First-principles data

According to a collision-limit estimate on ωB97M-V//PBE0-D3(BJ), the gas-phase reaction Sr(iPr-fmd)2 → Sr(iPr-fmd) + iPr-fmd (iPr-fmd: N,N'-diisopropylformamidinato) (remark: not checked against measurements) has a log10 of an upper bound on the high-pressure rate constant in s⁻¹ (200 °C) of -26.5, a log10 of an upper bound on the high-pressure rate constant in s⁻¹ (300 °C) of -18.2 and a log10 of an upper bound on the high-pressure rate constant in s⁻¹ (400 °C) of -12.4.
At the r2SCAN level, an O atom (bonded to 4 In; 3.42 Å from the defect) at an O vacancy (charge 0; the missing O was bonded to 3 In; nearest metals In at 1.5 Å, In at 1.9 Å, In at 2.9 Å, In at 3.5 Å and In at 3.7 Å) in amorphous In-Ga-Zn oxide (In:Ga:Zn = 4:1:1) (remark: not checked against measurements; a learned potential made the glass; the structure isn't a minimum in HSE06; with the core hole its sign may differ) shows an initial-state O 1s binding-energy shift (relative to its element's mean in the defect-free film) of 0.67 eV and an initial-state O 1s binding-energy shift (relative to the same atom without the defect) of -0.05 eV.